bare (111) slab of bixbyite-phase Y2O3, surface Y atom (bonded to 5 O, and to Cl of the adsorbate; 0.8 Å below the adsorbate-free surface's top heavy atom; one of 3 alike) beside reacted MoO2Cl2 (split into ClMoO2 (on O and Y) and Cl (on Y)), coverage 0.52 per nm² / r²SCAN on r²SCAN+rVV10 geometries (remark: other products may be lower) / ground-state partial charge on Y from Bader analysis: 2.18 e / net Bader charge of the core-ionized yttrium atom, core-hole charge included: 2.50 e / range of initial-state Y 3d5/2 core-level shifts among like atoms (max − min): 0.30 eV